Within SCAN+rVV10, the (110) Cu₄Rh₃ surface (space group I4/mmm) (thickness t = 9.4 Å) is found to have a D(E) averaged from about 0.2 eV below to about 0.2 eV above EF of 1.242 states/eV per atom.
Within HSE06, the (100) Al₂Zn₃Mg₂ surface (space group C2/m) (thickness t = 9.1 Å) is found to have a D(E) averaged from about 0.2 eV below to about 0.2 eV above EF of 0.228 states/eV per atom.
1T-chromium ditelluride was studied in PBEsol, where its D(E) averaged from about 0.2 eV below to about 0.2 eV above EF equals 0.512 states/eV per atom, its average electron speed at the Fermi level equals 5.188 10⁵ m/s, its spin polarisation near the Fermi level equals 48.69 % and its largest atomic spin magnetic moment equals 2.665 Bohr magnetons.
A (100) film of CaPdNiP2 (about 8 Å thick) was studied in PBEsol, where its D(E) averaged from about 0.2 eV below to about 0.2 eV above EF equals 0.417 states/eV per atom.
Within r2SCAN, the (100) BiCoLa₃ surface (space group I4/mcm) (thickness t = 14.9 Å) is found to have a D(E) averaged from about 0.2 eV below to about 0.2 eV above EF of 0.705 states/eV per atom.
Within PBEsol, the (10-10) surface of La3Pd2CuAl3 (space group P-62m) (12.5 Å film) is found to have a D(E) averaged from about 0.2 eV below to about 0.2 eV above EF of 0.726 states/eV per atom.
Within TASK, the (010) BiSn₂Ag surface (space group P2₁/m) (thickness t = 13.0 Å) is found to have a D(E) averaged from about 0.2 eV below to about 0.2 eV above EF of 0.523 states/eV per atom.
Within HSE06, the (110) surface of MgMnRhPt (space group F-43m) (4.3 Å film) is found to have a D(E) averaged from about 0.2 eV below to about 0.2 eV above EF of 0.359 states/eV per atom, a spin polarisation near the Fermi level of -17.33 % and a largest atomic spin magnetic moment of 4.301 Bohr magnetons.